We ran r²SCAN on r²SCAN+rVV10 geometries on intact adsorbed CH2 on clean Cu(111) surface (at a coverage of 1.14/nm²) and found that its work function with the adsorbate is 4.67 eV.
We ran r2SCAN on interstitial F in wurtzite GaN (space group P63mc) (in the lowest form on its migration path) (remark: a rival form or path lies close; not checked against measurements) and found that its lowest principal value of the elastic dipole (positive if it expands the crystal) (charge -1, Fermi level at the valence band top) is 9.1 eV, its middle principal value of the elastic dipole (positive if it expands the crystal) (charge -1, Fermi level at the valence band top) is 9.1 eV and its highest principal value of the elastic dipole (positive if it expands the crystal) (charge -1, Fermi level at the valence band top) is 12.3 eV.
We ran ωB97M-V//ωB97X-D3(BJ) on the gas-phase dissociation Pt(C2H4)(CO)3 → Pt(CO)3 + C2H4 (remark: not checked against measurements) and found that its bond dissociation energy at 0 K is 0.34 eV.
We ran rev-vdW-DF2 on r²SCAN+rVV10 geometries on the reaction Si-H + NH3 → Si-NH2 + H2 of one molecule with one Si-H bond in amorphous hydrogenated silicon carbide (a-SiC:H) containing 42 at.% hydrogen (Si40C44H60 model) (attack at Si bearing 1 H and 3 C, leaving H attached to 1 Si, at one 1.49 Å bond selected for a low-energy TS) (remark: not checked against measurements; the glass is a bond-switching model) and found that its energy of the molecule beside the bond before it reacts (relative to the free gas and the empty glass) is -0.30 eV.
We ran RPBE on r²SCAN+rVV10 geometries on one Ti atom on free-standing pristine monolayer 1H-WS2 (remark: not checked against measurements; a trap on the path costs more to leave; assumes that the spin changes freely) and found that its barrier to pass through the sheet from where it lands is 3.27 eV.
When the gas-phase addition VOCl3 + N2H4 → V(NH2NH)(OH)Cl3 is calculated with CCSD(T)//ωB97X-D3(BJ) (remark: not checked against measurements; its basis overbinds saddles with such heavy atoms, so the barrier is probably too low), the activation enthalpy at 298 K (from separated reactants, singlet path) is 86.4 kJ/mol.
We ran HSE06 on r²SCAN geometries on an H atom (neighbours Zn at 1.72 Å (which has 4 O), In at 1.94 Å (5 O); nearest O at 2.50 and 2.52 Å) at an O vacancy holding one H (charge +1; as H on metal; the missing O was bonded to 3 In and 1 Zn; nearest metals Zn at 2.1 Å, In at 2.1 Å, In at 2.6 Å, In at 2.8 Å and Ga at 3.0 Å) in non-crystalline InGaZnO4 (remark: such values missed their lab check, which had only other elements; a learned potential made the glass; the structure isn't a minimum in HSE06; the sign means little, as η is near 1) and found that its quadrupole coupling C_Q of ²H is 0.038 MHz and its field-gradient asymmetry η is 0.93.
We ran a collision-limit estimate on ωB97M(2)//PBE0-D3(BJ) with Lindemann falloff on the gas-phase reaction Si3H8 → SiH3SiH2 + SiH3 (remark: not checked against measurements) and found that its log10 of an upper bound on the rate constant in s⁻¹ (300 °C, in 100 Pa of N2) is -10.0.